Task: estimate the PET-OMat-S (machine-learned potential) result for ZnIn2Se4 [P-42m] (+2% biaxial strain in the (001) plane) (remark: without LO-TO splitting).
Answer: ω_max(Γ) 195 cm^-1

Q: What does HSEsol give for HfZrPtSe6 [P3m1]?
A: The computed band gap E_g is 0.54 eV.

Task: estimate the DFT-LDA result for monoclinic Hg2Ge2P3Sb [C2, #5].
Answer: formation energy from the elements 0.04 eV atom⁻¹

Task: estimate the r2SCAN+D3(BJ) result for triclinic NSe2O [P-1, #2] (remark: doubtful).
Answer: reciprocal of the direction-averaged inverse hole effective mass 2.360 m_0

Task: estimate the DFT (PBEsol) result for tetragonal HfRhPtAl [I-4m2, #119].
Answer: single-crystal elastic constant C13 172.8 GPa, single-crystal elastic constant C33 310.5 GPa, single-crystal elastic constant C44 72.79 GPa, isotropically averaged Drude plasma energy 2.537 eV, ρ × λ (directional average) 40.74 10⁻¹⁶ Ω m² and c-axis resistivity–mean free path product 22.19 10⁻¹⁶ Ω m²

Q: What does PBEsol+DMFT give for hexagonal Mn3Si (trimanganese silicide) [P63/mmc, #194] (remark: not the ground state)?
A: The largest lasting magnetic moment of any d shell in the paramagnetic regime is 1.169 Bohr magnetons, the maximum equal-time d-shell moment is 2.252 Bohr magnetons and the quasi-particle mass in units of the bare band mass is 2.624.

Task: estimate the PET-OMAD-S (machine-learned potential) result for monoclinic NbV2Ga3 [C2/m, #12].
Answer: arithmetic mean of the Voigt and Reuss shear moduli 51.13 GPa, E_VRH 137.7 GPa, Voigt-Reuss-Hill Poisson ratio ν_VRH 0.347, polycrystalline P-wave velocity 5.296 km s⁻¹, polycrystalline transverse sound velocity 2.566 km s⁻¹ and Debye characteristic temperature from elastic data 352.9 K

Q: What does DFT (PBEsol) give for trigonal CsTl2I3 [P-3m1, #164]?
A: The single-crystal elastic constant C13 is 13.56 GPa, the single-crystal elastic constant C33 is 19.12 GPa, the single-crystal elastic constant C44 is 12.37 GPa, the Voigt-Reuss-Hill Poisson ratio ν_VRH is 0.322, the polycrystalline P-wave velocity is 2.029 km s⁻¹ and the polycrystalline transverse sound velocity is 1.039 km s⁻¹.